First-principles data

Mo2W in P-1, no. 2 ((010) biaxial strain, ε = +3%) was studied in EAM (force field), where its volume per atom equals 16.3 Å^3/atom.